Computed values

LAK on r2SCAN geometries predicts that a Zn atom (bonded to 4 O; to 5 O without the defect; 2.59 Å from the defect) at an O vacancy holding one H (charge +1; as H on metal; the missing O was bonded to 1 In and 3 Zn; nearest metals Zn at 1.8 Å, Zn at 2.0 Å, In at 2.2 Å, Zn at 2.6 Å and Ga at 3.3 Å) in amorphous InGaZnO4 (remark: such values missed their lab check; a learned potential made the glass; the sign means little, as η is near 1) has a ⁶⁷Zn C_Q of -23.8 MHz.